When Ca₇Al₃N₂ (Cmmm) is calculated with r²SCAN, the mean Bader basin volume (Ca) is 15.3 Å³, the mean Bader basin volume (Al) is 45.9 Å³ and the mean Bader basin volume (N) is 20.5 Å³. When Ni₅Pt₆Ga (Cmmm) is calculated with r²SCAN, the formation energy is -0.24 eV/atom. When Tl₂CeScTe₄ (P2/m) is calculated with r2SCAN+rVV10, the sizes of spin moments (with spin-orbit coupling, Ce) is 1.04 μB. When MoSI (F-43m) is calculated with r²SCAN, the nearest neighbours (Mo–S) is 2.35 Å and the nearest neighbours (Mo–I) is 2.97 Å.